DFT results

Task: estimate the r²SCAN+rVV10 with HSE06 band edges result for F-43m BeTe(110) on I-42d CuGaSe2(110).
Answer: valence offset (film less substrate) 0.197 eV and conduction offset (film less substrate) 1.22 eV

Q: What does r²SCAN+rVV10 with HSE06 band edges give for the monoclinic ZnWO4(010)/tetragonal MgF2(100) heterojunction?
A: The valence offset (film less substrate) is 2.84 eV and the conduction offset (film less substrate) is -2.45 eV.

Task: estimate the r²SCAN+rVV10 with HSE06 band edges result for the tetragonal ZnP2(001)/rhombohedral GaGeTe(0001) heterojunction.
Answer: valence offset (film less substrate) -0.446 eV and conduction offset (film less substrate) 0.875 eV

Q: What does r²SCAN+rVV10 with HSE06 band edges give for the monoclinic InTaO4(010)/orthorhombic Ca2Al2O5(010) heterojunction?
A: The valence offset (film less substrate) is -1.04 eV and the conduction offset (film less substrate) is -0.965 eV.

Task: estimate the r²SCAN+rVV10 with HSE06 band edges result for the cubic RbBr(100)/monoclinic InNbO4(11-1) heterojunction.
Answer: valence offset (film less substrate) 0.547 eV and conduction offset (film less substrate) 1.04 eV

Q: What does r²SCAN+rVV10 with HSE06 band edges give for the orthorhombic CaSO4(010)/tetragonal BaHCl(001) heterojunction?
A: The valence offset (film less substrate) is -2.45 eV and the conduction offset (film less substrate) is 1.33 eV.

Q: What does r²SCAN+rVV10 with HSE06 band edges give for the rhombohedral MoS2(0001)/tetragonal BiOCl(001) heterojunction?
A: The valence offset (film less substrate) is 2.48 eV and the conduction offset (film less substrate) is 0.527 eV.

Q: What does r²SCAN+rVV10 with HSE06 band edges give for the orthorhombic Sn2S3(001)/orthorhombic Si2N2O(110) heterojunction?
A: The valence offset (film less substrate) is 1.80 eV and the conduction offset (film less substrate) is -3.63 eV.